Computed values

crystal & symmetry & method & N(E) within ~0.4 eV of E$_{F}$ [states/eV per atom] \\
\hline
Sr$_{2}$Ir$_{4}$SnSb$_{3}$ & C222 & DFT-PBEsol & 0.545 \\
NbCr$_{6}$Sn$_{5}$Ge & P$\bar{6}$m2 & SCAN & 0.977 \\